Calculated properties

## cubic tungsten (W) (Im-3m, cubic), under uniaxial tension along [110], all other stress components relaxed
r²SCAN results
d(W–W) (most elongated W–W bond, tensile strain ε = 0%): 2.743 Å
d(W–W) (most elongated W–W bond, tensile strain ε = 1%): 2.759 Å
d(W–W) (most elongated W–W bond, tensile strain ε = 2.5%): 2.784 Å
d(W–W) (most elongated W–W bond, tensile strain ε = 5%): 2.826 Å
d(W–W) (most elongated W–W bond, tensile strain ε = 7.5%): 2.869 Å
d(W–W) (most elongated W–W bond, tensile strain ε = 10%): 2.912 Å